Computed values

r2SCAN gives NbAu(111) in Cmme (outermost layer Nb, subsurface Au) a mean in-plane tensile surface stress of 2.9 N/m.

r2SCAN gives Ti2Pd3(110) in Cmcm (outermost layer Pd, subsurface Ti) a mean in-plane tensile surface stress of 0.8 N/m.

r2SCAN predicts that the (100) surface of TiB in Pnma (ending in Ti over B) has a mean in-plane tensile surface stress of 1.1 N/m.

r2SCAN gives LaCuSn(10-12) in P6_3/mmc (outermost layer CuSn, subsurface 2 La) a mean in-plane tensile surface stress of 1.3 N/m.

r2SCAN predicts that Hf2Pt3(001) in I4/mmm (outermost layer Pt, subsurface Hf) has a mean in-plane tensile surface stress of 4.4 N/m.

r2SCAN predicts that Ti3GaN(130) in Cmcm (outermost layer Ga, subsurface 3 Ti) has a mean in-plane tensile surface stress of 2.1 N/m.

r2SCAN predicts that the (100) surface of CuSnIrS4 in Imma (ending in half a plane of Sn over S) has a mean in-plane tensile surface stress of 0.2 N/m.

r2SCAN predicts that TiGeSb(100) in P4/nmm (outermost layer TiGeSb, subsurface TiGeSb) has a mean in-plane tensile surface stress of 1.3 N/m.

r2SCAN+rVV10 predicts that ZrTe3(101) in P2_1/m (outermost layer Te, subsurface Zr, Te, Te and Te) has a mean in-plane tensile surface stress of -0.1 N/m.

r2SCAN predicts that the (010) surface of CaMg2Rh in Pnma (ending in Mg over CaRh) has a mean in-plane tensile surface stress of 1.1 N/m.

r2SCAN+rVV10 gives AgBSe2(01-1) in P-1 (outermost layer Se, subsurface B and Ag) a mean in-plane tensile surface stress of 0.1 N/m.

r2SCAN predicts that the (110) surface of ZrPtSn in F-43m (ending in ZrPtSn over ZrPtSn) has a mean in-plane tensile surface stress of 1.6 N/m.

r2SCAN predicts that LaPtSn3(001) in Cmmm (outermost layer half a layer of LaSn, subsurface PtSn2) has a mean in-plane tensile surface stress of 1.1 N/m.

r2SCAN gives Pt5ZnP(001) in P4/mmm (outermost layer half a layer of P, subsurface 2 Pt) a mean in-plane tensile surface stress of 0.9 N/m.

r2SCAN+rVV10 predicts that cubic BaPtAs(100) (outermost layer As, subsurface Ba) has a mean in-plane tensile surface stress of 1.1 N/m.

r2SCAN gives alpha2-Ti3Al(0001) (outermost layer Ti3Al, subsurface Ti3Al) a mean in-plane tensile surface stress of 1.1 N/m.

r2SCAN gives the (20-1) surface of Nb4RhPt3 in C2/m (ending in half a plane of Pt over Nb, Pt, Nb and Rh) a mean in-plane tensile surface stress of 0.8 N/m.

r2SCAN+rVV10 predicts that rock-salt TmSb(110) (outermost layer TmSb, subsurface TmSb) has a mean in-plane tensile surface stress of 1.3 N/m.

r2SCAN gives ErMoB4(211) in Pbam (outermost layer Mo2B7, subsurface Er2B) (remark: 4f levels left out) a mean in-plane tensile surface stress of 2.1 N/m.

r2SCAN predicts that the (100) surface of Ni3B in Pnma (ending in Ni over B) has a mean in-plane tensile surface stress of 2.7 N/m.

r2SCAN predicts that Y4C7(10-2) in P2_1/c (outermost layer C, subsurface YC, C and Y) has a mean in-plane tensile surface stress of 1.3 N/m.

r2SCAN gives Pt2HfSi(112) in Cmcm (outermost layer PtSi, subsurface PtHf) a mean in-plane tensile surface stress of 2.0 N/m.

r2SCAN gives Sc6Ni5(011) in Immm (outermost layer Sc, subsurface Ni and Sc) a mean in-plane tensile surface stress of -0.1 N/m.

r2SCAN gives the (100) surface of TiRu7O16 in Immm (ending in 4 O over TiRu7O8) a mean in-plane tensile surface stress of 1.4 N/m.

r2SCAN predicts that A15 V3Ga(111) in Pm-3n (outermost layer half a layer of V, subsurface Ga) has a mean in-plane tensile surface stress of 1.3 N/m.

r2SCAN predicts that Fe3B4(011) in Immm (outermost layer half a layer of Fe, subsurface B) has a mean in-plane tensile surface stress of 1.9 N/m.

r2SCAN predicts that Heusler Co2HfAl(100) (outermost layer half a layer of Co, subsurface HfAl) has a mean in-plane tensile surface stress of 2.9 N/m.

r2SCAN gives LaAgW2O8(11-1) in C2/m (outermost layer O, subsurface O) a mean in-plane tensile surface stress of 1.0 N/m.

r2SCAN gives Y2Mg3Ag2(010) in C2/m (outermost layer Y2Mg3Ag2, subsurface Y2Mg3Ag2) a mean in-plane tensile surface stress of 0.1 N/m.

r2SCAN predicts that the (10-10) surface of MnNb4S8 in P63/mmc (ending in half a plane of Nb over 2 S) has a mean in-plane tensile surface stress of 1.1 N/m.

r2SCAN predicts that Ti3VC3(001) in Cmcm (outermost layer Ti3VC3, subsurface Ti3VC3) has a mean in-plane tensile surface stress of 2.2 N/m.

r2SCAN predicts that the (001) surface of stannite Cu2HgSnSe4 in I-42m (ending in half a plane of Cu over 2 Se) has a mean in-plane tensile surface stress of 0.1 N/m.